compound & case & functional & remark & built-in voltage (top electron barrier minus bottom, at zero displacement field) [V] \\
\hline
(0001)-oriented wurtzite Al₀.₆₇Sc₀.₃₃N between shorted (110)-oriented molybdenum electrodes & 8 cation planes thick, ordered alloy with zigzag chains of the rarer cation, bcc Mo strained to fit the film, abrupt single-domain model, with Ta in place of the metal of the electrode's first plane at its top interface & r2SCAN+rVV10 & not checked against measurements; such voltages were far off in lab checks, mostly with the wrong sign & -0.15 \\
zero-bias junction of FE Hf₀.₅Zr₀.₅O₂(001) (Pca2_1) with O-terminated IrO₂(100) on both sides & 8 cation planes thick, ordered alloy, rutile IrO2 strained to fit the film, abrupt single-domain model, polarization counted from cubic fluorite, with 1 O added for each outermost cation at its top interface & LDA on r2SCAN+rVV10 geometries & not checked against measurements; carriers spilled into the film in r2SCAN+rVV10, so barriers and fields reflect a pinned band edge, not the interface; such voltages were far off in lab checks, mostly with the wrong sign & 1.73 \\
Pca2_1 Hf₀.₅Zr₀.₅O₂(111) ferroelectric capacitor with Pt(111) electrodes under short-circuit boundary conditions & 6 cation planes thick, ordered alloy, fcc Pt strained to fit the film, abrupt single-domain model, polarization counted from cubic fluorite, with Si in place of all the outermost cations at its top interface & PBEsol on r2SCAN+rVV10 geometries & not checked against measurements; an electrode reconstructed; rough, as the potential in the film isn't linear; such voltages were far off in lab checks, mostly with the wrong sign & 0.53 \\
short-circuited W(110)/Hf₀.₅Zr₀.₅O₂(001)/W(110) capacitor with a polar Pca2_1 film & 8 cation planes thick, ordered alloy, bcc W strained to fit the film, abrupt single-domain model, polarization counted from cubic fluorite, with Nb in place of all the outermost cations and 1/2 O added for each outermost cation at its top interface & r2SCAN+rVV10 & not checked against measurements; such voltages were far off in lab checks, mostly with the wrong sign & -0.10 \\